formula	case	functional	remark	⁶⁷Zn isotropic hyperfine interaction A<sub>iso</sub> [MHz]	b(⁶⁷Zn) (hyperfine convention A∥ = a + 2b) [MHz]
zinc(II) oxide	oxygen vacancy defect paired with a sulfur dopant on an oxygen site, charge +1, spin 1/2, about Cs symmetry, nucleus: Zn with 3 O at 1.91 to 1.94 Å, 3.51 Å from the atom with the most spin	PBEsol on HSE06 geometries	this charge is never the stable one; the isotropic part lacks core polarization	15.3	2.14